Calculated properties

Q: What does DFT (r2SCAN) give for the point defect B<sub>i</sub> in Si-I (in the most stable geometry along its diffusion pathway) (remark: this method missed its lab check)?
A: The V<sub>rel</sub> (q = -1, E<sub>F</sub> = VBM) is 0.7 Å³ and the ΔV<sub>rel</sub> (q = -1, E<sub>F</sub> = E<sub>C</sub>) is 3.5 Å³.

Task: estimate the DFT (r2SCAN) result for the point defect Ca<sub>Ir</sub> in Ir (space group #225).
Answer: relaxation volume in a 216-site supercell 6.1 Å³, d<sub>min</sub>(defect–Ir) 2.77 Å and Q<sub>Bader</sub>(Ca), defect atom 1.21 e

Task: estimate the DFT (PBEsol) result for the point defect Ru<sub>Mo</sub> in tetragonal MoSi<sub>2</sub> (remark: not checked against measurements).
Answer: defect relaxation volume -1.8 Å³, strain derivative of the formation energy under tensile biaxial strain in the (001) plane 3 meV/% and formation energy change per unit tensile strain under [100] uniaxial stress 1 meV/%

Task: estimate the DFT (r2SCAN) result for the point defect Cl<sub>i</sub> in CuAl<sub>2</sub> (space group #140) (Cl at its preferred site, with 4 Al in its coordination shell) (remark: rough, from a coarse k-mesh).
Answer: defect relaxation volume 28.3 Å³

Task: estimate the RPBE result for the point defect Si<sub>Rh</sub> in fcc Rh (remark: the same calculation in PBEsol missed its lab check).
Answer: defect relaxation volume -1.9 Å³, strain derivative of the formation energy under tensile biaxial strain in the (111) plane 42 meV/% and formation energy change per unit tensile strain under [100] uniaxial stress 11 meV/%

Task: estimate the DD-r2SCAN result for Al<sub>Zr</sub>-V<sub>O</sub> in monoclinic ZrO<sub>2</sub> (energetically preferred configuration in each charge state) (remark: not checked against measurements).
Answer: V<sub>rel</sub> (q = -1, E<sub>F</sub> = VBM) -3.4 Å³, ΔV<sub>rel</sub> (q = -1, E<sub>F</sub> = E<sub>C</sub>) -3.7 Å³, dE_f/dε_∥ ((001) biaxial strain, tension positive, charge state -1, E<sub>F</sub> = E<sub>VBM</sub>) 121 meV/% and slope of defect formation energy vs. tensile strain, uniaxial stress along [100], charge -1, Fermi level at the valence band edge -28 meV/%

Q: What does hybrid DFT (HSE06) give for the point defect As<sub>i</sub> in 2H-AlN (in the most stable geometry along its diffusion pathway) (remark: a rival form or path lies close; not checked against measurements)?
A: The V<sub>rel</sub> (q = -1, E<sub>F</sub> = VBM) is 23.7 Å³ and the ΔV<sub>rel</sub> (q = -1, E<sub>F</sub> = E<sub>C</sub>) is 16.7 Å³.

Q: What does DFT (r2SCAN) give for O trapped at a vacancy of Co in CoAl (space group Pm-3m) (O next to 1 Co and 4 Al) (remark: run without spin, though r2SCAN would give the crystal moments; rough, from a coarse k-mesh)?
A: The defect relaxation volume is 2.1 Å³.

Task: estimate the DD-r2SCAN result for As<sub>Ge</sub>-V<sub>O</sub> in tetragonal GeO<sub>2</sub> (energetically preferred configuration in each charge state) (remark: the pair may not be bound; not checked against measurements).
Answer: V<sub>rel</sub> (q = +3, E<sub>F</sub> = VBM) 4.4 Å³, ΔV<sub>rel</sub> (q = +3, E<sub>F</sub> = E<sub>C</sub>) 29.5 Å³, dE_f/dε_∥ ((001) biaxial strain, tension positive, charge state +3, E<sub>F</sub> = E<sub>VBM</sub>) -112 meV/% and slope of defect formation energy vs. tensile strain, uniaxial stress along [100], charge +3, Fermi level at the valence band edge -29 meV/%

Task: estimate the DFT (r2SCAN) result for the point defect Mg<sub>Ga</sub> in beta-Ga<sub>2</sub>O<sub>3</sub> (space group #12) (energetically preferred configuration in each charge state) (remark: not checked against measurements).
Answer: V<sub>rel</sub> (q = -1, E<sub>F</sub> = VBM) 3.1 Å³, ΔV<sub>rel</sub> (q = -1, E<sub>F</sub> = E<sub>C</sub>) -4.1 Å³, dE_f/dε_∥ ((001) biaxial strain, tension positive, charge state -1, E<sub>F</sub> = E<sub>VBM</sub>) -54 meV/% and slope of defect formation energy vs. tensile strain, uniaxial stress along [100], charge -1, Fermi level at the valence band edge -16 meV/%

Task: estimate the DFT (r2SCAN) result for N<sub>O</sub>-V<sub>In</sub> in InGaZnO<sub>4</sub> (space group #10) (cations ordered, energetically most favourable configuration at each charge) (remark: not checked against measurements).
Answer: defect relaxation volume for q = 0 5.8 Å³

Task: estimate the DFT (r2SCAN) result for the point defect F<sub>i</sub> in fcc Cu (in the most stable geometry along its diffusion pathway) (remark: the same calculation in PBEsol missed its lab check).
Answer: defect relaxation volume 16.3 Å³